Computed values

Crystal & Symmetry & System & Method & Remark & Result \\
\hline
initially bare wurtzite-structure ZnO(10-10) in which each of 1.5 O per nm² has been replaced by 2 Cl & - & reaction O(surface) + 2 HCl(g) → 2 Cl(surface) + H2O(g), 1.34 nm² cell & HSE06//r2SCAN+rVV10 & not checked against measurements & mean reaction energy between zero coverage and this coverage -2.25 eV; interval-averaged reaction energy (coverage from 0.7/nm² to the current coverage) -2.22 eV \\
GaN & - & aluminum incorporated on the gallium sublattice next to the gallium vacancy (Al_Ga–V_Ga), in the lowest form on its migration path & HSE06 & a rival form or path lies close; not checked against measurements & relaxation volume (charge state -3, electron reservoir at the VBM) 3.1 Å^3; relaxation volume at charge -3, Fermi level at the bottom of the conduction band -15.2 Å^3 \\
AlN & P6_3mc & IDB*-type inversion domain boundary on the (10-10) plane, with 10×10²⁰ free electrons per cm³ & PBEsol on r2SCAN geometries & not checked against measurements & planar fault energy 246 mJ/m² \\
Dy2O3 & Ia-3 & N on O's site & HSE06 & - & nearest-neighbor N-Dy distance (charge state -1) 2.20 angstrom; Δr(N) from the lattice site, q = -1 0.02 angstrom \\
gas-phase ligand exchange between NbF5 and Si2H6 to form NbHF4 and SiH3SiH2F & - & - & PBE0-D3(BJ)//ωB97X-D3(BJ) & not checked against measurements & ΔHr(T = 298 K) 47.6 kJ mol⁻¹ \\
surface reaction CH3(a) → CH2(a) + H(a) on Rh(111) with CH3 preadsorbed at 7.9 nm⁻² & - & 1.01 nm² cell & harmonic transition-state theory on RPBE//rev-vdW-DF2 & the layer rearranges into a higher form than its reference, and a lower one may exist; the search may have missed a lower arrangement of the layer & log10 k_fwd (s⁻¹) at 200 °C 8.8; log10 k_fwd (s⁻¹) at 300 °C 9.6; log10 k_fwd (s⁻¹) at 400 °C 10.1; log10 of the reverse rate coefficient in s⁻¹ per surface site at 300 °C, for unit coverages of the reacting species 10.3 \\
Si(001)-2×1 with adsorbed H on all spectator sites & - & cell's unreacted Si-H bonds (14, held in place) around the step Cl* + H* → HCl(g) (with both atoms from the first of two neighbouring top atoms that aren't dimerised (SiH-Cl and SiH-H); each site atom also has an outer H), 2.4 nm² cell & PBEsol Born charges & not checked against measurements; the product may have lower forms; rough, from few k-points & integrated molar absorption coefficient summed over their IR stretching bands (after the step, field normal to the surface) 180 km/mol \\
amorphous In-Ga-Zn oxide (In:Ga:Zn = 3:1:1) & - & O atom (bonded to 3 In and 1 Ga; 3.31 Å from the defect) at an O vacancy (charge +2; the missing O was bonded to 2 In, 1 Ga and 1 Zn; nearest metals Zn at 2.1 Å, In at 2.4 Å, Ga at 2.5 Å, In at 2.7 Å and Zn at 3.3 Å) & HSE06 on r2SCAN geometries & such values missed their lab check; a learned potential made the glass; includes a lasting rearrangement of the glass & ¹⁷O quadrupolar coupling constant C_Q -1.28 MHz \\
low-density amorphous InGaZnO4 (5.24 g/cm³) & - & Ga atom (bonded to 4 O; 3.50 Å from the defect) at an O vacancy holding two H (charge +2; as one H on metal and a hydroxyl; the missing O was bonded to 1 In, 1 Ga and 1 Zn; nearest metals Ga at 1.6 Å, Zn at 2.0 Å, Zn at 3.0 Å, In at 3.0 Å and In at 3.6 Å) & LAK on r2SCAN geometries & such values missed their lab check; a learned potential made the glass & nuclear quadrupole coupling constant C_Q of ⁷¹Ga 9.1 MHz \\
cluster of 4 Sn atoms on Cu(100) & - & lowest heaped or upright form & r2SCAN+rVV10 & - & minimum intra-cluster Sn-Sn bond length 2.91 angstrom; closest contact with a surface Cu atom 2.48 angstrom; Bader net charge on the supported cluster (positive = electron-deficient) 0.50 e; Hirshfeld-partitioned net spin moment on the supported cluster 0.0 μB; energy to detach the cluster from the support with its shape held frozen (positive if bound) 7.54 eV \\
gas-phase ligand exchange Sc(N(CH3)2)3 + AlH3 → ScH(N(CH3)2)2 + AlH2(N(CH3)2) & - & - & ωB97M-V//ωB97X-D3(BJ) & not checked against measurements & ΔHr(T = 298 K) -3.1 kJ mol⁻¹; reaction Gibbs free energy (T = 100 °C, p = 1 bar) -10.3 kJ mol⁻¹; reaction Gibbs free energy (T = 200 °C, p = 1 bar) -13.3 kJ mol⁻¹; reaction Gibbs free energy (T = 300 °C, p = 1 bar) -16.5 kJ mol⁻¹; reaction Gibbs free energy (T = 400 °C, p = 1 bar) -19.8 kJ mol⁻¹ \\
reaction Cu(acac)2* → Cu(CH3C(O)CHC(CH2)O)(acac)* + H* on Al-terminated θ-CuAl2(001) precovered with 1.1 acac per nm² & - & 1.83 nm² cell, acac: acetylacetonate & harmonic transition-state theory on r2SCAN+rVV10//rev-vdW-DF2 & the same calculation in rev-vdW-DF2 missed its lab check on clean surfaces' barriers; may be too fast, as any rise to the separated fragments isn't counted & log10 of the reactive sticking probability at 300 °C, assuming no blocking by the layer 0.0 \\
a-In-Zn-O (cation ratio In:Zn = 1:1) & - & O atom (bonded to 3 In and 1 Zn; 2.43 Å from the defect) at an O vacancy holding one H (charge -1; as H on metal; the missing O was bonded to 3 In and 1 Zn; nearest metals In at 1.7 Å, In at 2.3 Å, In at 2.5 Å, In at 2.5 Å and Zn at 3.5 Å) & LAK on r2SCAN geometries & such values missed their lab check; a learned potential made the glass; it may ionize in a larger cell; metals trap two of the electrons, and in HSE06 such forms are almost never as stable as charge +1 & ¹⁷O quadrupolar coupling constant C_Q -1.32 MHz \\
amorphous MoO3 with 4.1 OH/nm² (model of the native oxide on Mo) & - & reaction [C2H5O]* + MoCl5 → Cl* + [C2H5O]MoCl4 at a full inhibitor layer of ethanol (bound by EtOH + OH* → C2H5O* + H2O; 3.4 per nm²), less one molecule per cell,, 1.46 nm² cell & optB88-vdW//r2SCAN+rVV10 & not checked against measurements; in the adsorbed product the ligand only bridges to the surface; one patch of a glass that a learned potential made & adsorbed-product state energy with respect to the isolated reactants -1.30 eV \\
conversion of aqueous [Ni(H2O)6]²⁺ to [Ni(C3H5O3)(H2O)4]⁺ with uptake of one C3H5O3⁻ and loss of 2 H2O & - & ligand, in any protonation state: L-lactate & r2SCAN-D4/SMD//B3LYP-D4 with no outer waters & the same calculation in ωB97M-V/SMD missed its lab check; the method's mean absolute error on like measurements is 8.8 log units & log K for binding at 25 °C 7.1 \\
gas-phase reaction Ru2F10 → 2 RuF5 & - & - & ωB97M-V//PBE0-D3(BJ) & not checked against measurements; spin-contaminated; a ground state's spin is unsure & ΔH_298 of dissociation 193.2 kJ mol⁻¹ \\